DFT results

Crystal  Case  Method  Remark  Result
slab model of the orthorhombic Pca21 HfO2 (100) surface (free-standing, 6 cation layers)  polar axis c, with 1 × (O added as a peroxide) on each face per 25 Å² cell  r2SCAN+rVV10  not checked against measurements  mean bond length of peroxide O bound to 2 cations (at the surface) 2.19 Å; mean Bader charge of peroxide O bound to 2 cations (at the surface) -0.69 e
substrate-free Hf0.5Zr0.5O2 film 5 cation layers thick, cut parallel to the (-111) plane of the monoclinic P21/c crystal  Hf and Zr in alternate planes, with 1 × (O added as a peroxide) on each face per 44 Å² cell  r2SCAN+rVV10  not checked against measurements  mean bond length of peroxide O bound to 2 cations (at the face with the higher vacuum level) 2.24 Å; mean Bader charge of peroxide O bound to 2 cations (at the face with the higher vacuum level) -0.62 e; mean bond length of peroxide O bound to 3 cations (at the face with the higher vacuum level) 2.24 Å; mean Bader charge of peroxide O bound to 3 cations (at the face with the higher vacuum level) -0.79 e